Calculated properties

According to HSE06, zinc nitrate in Pa-3 has a calculated smallest direct gap of 5.57 eV. According to r2SCAN, the (01-12) surface of Ca9Sn3O2 in P-3m1 (remark: on (01−12), with the saddle 0.39 eV below the gas) has a DFT-r2SCAN reaction barrier for NH3 dissociation starting from the free molecule and clean surface of 0.00 eV. At the r2SCAN level, the (210) surface of Y17Bi6ScO36 in P1 shows an E_surf of 0.96 J/m2. According to RPBE, the (100) surface of CsK2 in Fd-3m has an E_surf of 0.08 J/m2.